YSI, Cl at the S position (Cl_{S}) in a sheet, 1 in 12
functional: DFT (PBEsol)
substitution energy E_sub: 0.78 eV